* ordered Hf0.8Zr0.2C (R-3m), biaxial ε_∥ = -0.75%, (0001) plane: DFT (PBEsol) density of states within about 0.2 eV of the Fermi energy 0.145 states/eV per atom, E_strain 2.429 meV/atom, mean biaxial stress (tension positive) -4.141 GPa
* WMo3 (R-3m), -2.4% uniaxial strain along [1-100]: DFT (PBE) density of states within about 0.2 eV of the Fermi energy 0.583 states/eV per atom, mean magnitude of the group velocity on the Fermi surface 7.377 10⁵ m/s, E_strain 9.538 meV/atom, σ (uniaxial, tension positive) -7.946 GPa
* AgBPb (P6_3/mmc): rev-vdW-DF2 density of states within about 0.2 eV of the Fermi energy 0.200 states/eV per atom
* TiS2 (P-3m1): optB88-vdW density of states within about 0.2 eV of the Fermi energy 0.137 states/eV per atom
* BaAg2Pb (R-3m): DFT (PBE) density of states within about 0.2 eV of the Fermi energy 0.307 states/eV per atom, mean magnitude of the group velocity on the Fermi surface 6.792 10⁵ m/s
* CrNiP2 (P-3m1): TPSS density of states within about 0.2 eV of the Fermi energy 0.501 states/eV per atom, mean magnitude of the group velocity on the Fermi surface 2.865 10⁵ m/s
* Y3AlP4 (Pm-3m): DFT-LDA density of states within about 0.2 eV of the Fermi energy 0.203 states/eV per atom
* Mo5Ni (Cmmm), under an applied pressure of 7.5 GPa: DFT (PBEsol) density of states within about 0.2 eV of the Fermi energy 0.978 states/eV per atom
* LuAu2B2C (I4/mmm): PW91 density of states within about 0.2 eV of the Fermi energy 0.226 states/eV per atom
* AgCu2Ga (F-43m), lattice fixed to that of AgCu2Al: r2SCAN meta-GGA density of states within about 0.2 eV of the Fermi energy 0.254 states/eV per atom, mean magnitude of the group velocity on the Fermi surface 12.77 10⁵ m/s
* TiZrCN (P4/mmm), +3% uniaxial strain along [100]: r2SCAN meta-GGA density of states within about 0.2 eV of the Fermi energy 0.322 states/eV per atom, mean magnitude of the group velocity on the Fermi surface 6.318 10⁵ m/s, E_strain 12.32 meV/atom, σ (uniaxial, tension positive) 11.64 GPa
* Ir4ZnAlB4 (C2/m): vdW-DF2 density of states within about 0.2 eV of the Fermi energy 0.208 states/eV per atom